Within N12, triclinic Co3ZnTe4O12 [P-1] (remark: not the ground state) is found to have a largest on-site spin moment of 2.490 μB and a mixing energy relative to CoTeO3 and ZnTeO3 in the Pnma structure of 1.576 meV atom⁻¹.

cubic CrNaF6 (001) [Fm-3m] (d_slab = 8.1 Å) was studied in r2SCAN+rVV10, where its largest on-site spin moment equals 0.876 μB.

Within v2-sregTM, the (001) surface of CoSeS [P213] (5.6 Å film) is found to have a largest on-site spin moment of 0.995 μB.

TiMnO4 [Cccm] was studied in LDA, where its largest on-site spin moment equals 2.824 μB.